DFT results

## oxygen vacancy near the interface of (0001)-oriented Al0.25Ga0.75N with Al2O3, 1.1 Å into the amorphous Al2O3 from interface 2, the N face, (000-1), of Al0.25Ga0.75N against Al2O3, total charge +2, reaction: among the atoms of H in the O vacancy + H on a nearby anion, a step that breaks Al-O, Al-O, O-Al and O-H and forms O-H
HISS results
remark: one path at one site in one model; not checked against measurements
total-energy change from initial to final state: -0.46 eV